Calculated properties

PBE gives the (11-20) surface of Al1 Ga2 P3 in P3m1 (5.8 Å film) a surface energy per unit area of 0.85 J/m2.

PBE gives Li2 Nb1 S6 Ta1 in R3 a formation energy from the elements of -0.96 eV/atom.

HSEsol gives a sheet of WMoTeS3 (remark: doubtful) an electron affinity of 3.32 eV.

PET-MAD-S 1.6 (machine-learned potential) gives C1 Si2 Sn1 in P31m a single-crystal elastic constant C44 of 60.41 GPa, a maximum phonon frequency at Γ (simulation cell) of 828.5 cm^-1, a Poisson's ratio ν_H in the Hill approximation of 0.242, an isotropic aggregate V_P of 6.731 km s⁻¹, a transverse elastic wave velocity in the polycrystal of 3.925 km s⁻¹ and an elastic Debye temperature θ_D of 502.1 K.